{"compound": "tetragonal Nb4N3", "space_group": "I4/mmm", "system": "Fe_Nb, the lowest of the inequivalent sites", "method": "optB86b-vdW on r2SCAN geometries", "remark": "not checked against measurements", "dissolution energy of Fe with elemental bulk Fe and Nb as reference states [eV]": 2.23}
{"compound": "bare (-111) surface of the monoclinic polymorph of ZrO2", "system": "ordered monolayer of the carboxylic acid C7H5F9O2 (R-COOH → RCOO* + H*, R = 1H,1H,2H,2H-perfluorohexyl, H* on a surface anion), 2.25 molecules per nm², 1 per cell", "method": "rev-vdW-DF2", "N_gauche in the tails [per cell]": 0, "average number of molecule–surface bonds [per molecule]": 2, "average O–Zr bond length (molecule–surface) [Å]": 2.21}
{"compound": "N(CH3)2* + SiI2* formation from SiI2N(CH3)2* on the (210) plane of HfSi with a terminating Si layer (unit cell edges b < c < a)", "method": "RPBE//rev-vdW-DF2", "remark": "not checked against measurements", "ΔE_rxn (species adsorbed separately) [eV]": 0.10}
{"compound": "α-quartz SiO2(0001) with 9.7 geminal silanols per nm²", "system": "N atom (in C6H20AlN3; bonded to 2 C and Al) of reacted Al(NMe2)3 (turned into C6H20AlN3 (with H2 from the slab, on O)), coverage 0.70 per nm²", "method": "r2SCAN+rVV10", "remark": "other products may be lower", "distance from N to its nearest bonded C neighbour [Å]": 1.44, "distance from N to its farthest bonded C neighbor [Å]": 1.45, "bond length d(N-Al) [Å]": 1.78, "perpendicular height above the outermost heavy atom of the adsorbate-free substrate [Å]": 2.7}